r²SCAN gives CaNi2LiZn2 [P-3m1, No. 164] a ΔH_f of -0.12 eV/atom.

r2SCAN+D3(BJ) predicts that SrN3I [P21/m, No. 11] has a ΔH_f of -0.81 eV/atom.

PBEsol predicts that CsCuTe [P-6m2, No. 187] has a ΔH_f of -0.56 eV/atom.

PBEsol gives GeSiO4 [Cmmm] a ΔH_f of -2.24 eV/atom.

MACE-MPA-0 (machine-learned potential) predicts that Hf3TaAs [Pm-3m] has a ΔH_f of 0.40 eV/atom.

r²SCAN predicts that HfZr2C [Cmmm] has a ΔH_f of -0.49 eV/atom.

PET-OMAD-S (machine-learned potential) gives TiTa2W3 [Cmm2] a ΔH_f of 0.00 eV/atom.

rSCAN predicts that Pd2Si [R-3m] has a ΔH_f of -0.59 eV/atom. Measurements on Pd2Si (P-62m) find a formation enthalpy of -240 kJ/mol, or -0.828 eV/atom (298 K).

RPA@r2SCAN predicts that Rh2CuZn3 [Cmmm, No. 65] has a ΔH_f of -0.40 eV/atom.

AM05 predicts that CsLi2Sb [R-3m, No. 166] has a ΔH_f of -0.53 eV/atom.

LDA gives NaAg2Cl3 [Immm, No. 71] a ΔH_f of -0.92 eV/atom.

r²SCAN gives BaSeI [Immm, No. 71] a ΔH_f of -1.94 eV/atom.

r²SCAN gives TaTi5Rh2 [P-4m2] a ΔH_f of -0.43 eV/atom.

SCAN gives ordered Zr0.5Ti0.5PdCuAl [P-4m2, No. 115] a ΔH_f of -0.70 eV/atom.

vdW-DF-cx gives AgCl3 [R-3m] (remark: doubtful: it relaxed to a cell whose proportions differ from the given one's by over 8%) a ΔH_f of -0.51 eV/atom.

PET-MAD-S 1.6+D3(BJ) (machine-learned potential) predicts that Rb2CaThSe4 [P2/m, No. 10] has a ΔH_f of -2.00 eV/atom.

r²SCAN predicts that SnZn3SeTe3 [R3m, No. 160] (remark: doubtful: it includes the strain energy of another functional's geometry) has a ΔH_f of -0.29 eV/atom.

HSE06 predicts that SrAg2GaAl [Imm2, No. 44] has a ΔH_f of -0.27 eV/atom.

SCAN predicts that La2Se2HF [P-6m2] has a ΔH_f of -2.55 eV/atom.

r²SCAN gives Hg3Sn2Se2Te3 [R3m] a ΔH_f of -0.18 eV/atom.

PBEsol gives CsTlY2Se4 [P-6m2] a ΔH_f of -1.56 eV/atom.

rev-vdW-DF2 gives V2NbCN2 [Imm2, No. 44] (remark: doubtful: it includes the strain energy of another functional's geometry) a ΔH_f of -0.88 eV/atom.

RPA@r2SCAN predicts that CrW2 [C2/m, No. 12] has a ΔH_f of 0.07 eV/atom.

PBEsol+D3(BJ) predicts that KGaGeSe2S2 [C2, No. 5] has a ΔH_f of -0.75 eV/atom.